With RPBE//rev-vdW-DF2, we obtain for an adlayer of atomic Br on Hf/N-terminated HfN(100) (1.03 nm² cell) (remark: not checked against measurements; lies above a mixture of thinner and denser layers in rev-vdW-DF2; the program warned about an electronic state) an adsorbate formation energy averaged over the layer, 6.8 nm⁻², with the chemical potential set by Br2(g) of -2.21 eV.
With HSE06, we obtain for Se on N's site in beta-Si3N4 [P63/m] (in its lowest form at each charge) (remark: not checked against measurements) a ΔE_form at ε_vol = -1.5% (hydrostatic), q = -3, E_F at VBM of 78 meV, a ΔE_form at ε_vol = +1.5% (hydrostatic), q = -3, E_F at VBM of -96 meV, a change in defect formation energy at -2% biaxial strain in the (001) plane for charge state -3, with the Fermi level at the VBM of -343 meV, a change in defect formation energy at +2% biaxial strain in the (001) plane for charge state -3, with the Fermi level at the VBM of 254 meV, a formation enthalpy change of the defect in charge state -3 with uniaxial loading along [100] to -1% strain, preferred orientation, Fermi energy at the valence-band edge of -92 meV and a formation enthalpy change of the defect in charge state -3 with uniaxial loading along [100] to +1% strain, preferred orientation, Fermi energy at the valence-band edge of -8 meV.
Calculations on a C atom (bonded to H, 2 C and Ru; one of 4 alike) of intact adsorbed tricarbonyl(1,3-cyclohexadiene)ruthenium on bare TiN(100) (coverage 0.86 per nm²) with PBEsol ΔSCF on r2SCAN+rVV10 geometries (remark: not checked against measurements; the hole is probably overscreened in this small cell; a charge-transfer final state, so the main line may lie higher) yield a core-level C 1s binding-energy shift (relative to C bonded to H, 2 C and Ru in gaseous Ru(chd)(CO)3, 1.43, 1.51 and 2.22 Å from its heavy neighbours, after adding the adsorbate-free surface's work function) of -2.61 eV.
Calculations on the gas-phase reaction TeH(OtBu) → Te + tBuOH with PBE0-D3(BJ) yield an imaginary frequency of the transition state (absolute value) of 1503 cm⁻¹, a Te-H distance of the breaking bond at the TS of 1.756 Å, a Te-O distance of the breaking bond at the TS of 2.140 Å and a transition-state O-H bond length (bond being formed) of 1.395 Å.
With r2SCAN on r2SCAN+rVV10 geometries, we obtain for a surface Ru atom (bonded to 9 Ru, and to 2 C of the adsorbate; 1.1 Å below the adsorbate-free surface's top heavy atom) beside intact adsorbed thiophene on Ru(0001) slab with an ordered (2×2) overlayer of O adatoms in threefold hcp positions (¼ monolayer) (coverage 0.99 per nm²) (remark: partly dissociated, with a bond stretched by over 18%; a bond of the surface opens) a Bader effective charge of ruthenium in the ground state of 0.10 e and a Bader charge on core-ionised Ru, counting the hole's positive charge of -0.21 e.
With DD-PBE0, we obtain for interstitial hydrogen in amorphous indium gallium zinc oxide (In:Ga:Zn = 1:3:6) (154-atom sample no. 8) (remark: a learned potential made the glass; not checked against measurements) an E_CBM − ε(+1/-1) for the lowest-energy site at each q (hydride only at q = -1) of -0.20 eV and a thermodynamic (+1/-1) level measured downwards from the conduction band minimum, with the site optimized separately for each charge state of -0.11 eV.
Calculations on B4 Zn0.67Mg0.33O with 2.08 uncompensated O vacancies per 100 O sites (stress-free, one quasi-random Zn32Mg16O47 cell, single domain) with r2SCAN (remark: the same calculation in r2SCAN+rVV10 missed its lab check) yield a piezoelectric strain constant d33 of 13.5 pm/V, a piezoelectric strain constant d31 of -6.2 pm/V, a piezoelectric strain constant d15 of -9.6 pm/V and an effective thin-film piezoelectric constant d33,f, clamped in plane, along c of 7.01 pm/V.
With rev-vdW-DF2, we obtain for Si3H8* on Si-terminated t-MoSi2(112) a ΔE_ZPE,ads of 0.01 eV, a net Bader charge of the adsorbate of -0.06 e, an adsorption-induced work function change at a coverage of one adsorbate per 1.24 nm² of -0.05 eV and a harmonic ν_max of the adsorbate of 2147 cm⁻¹.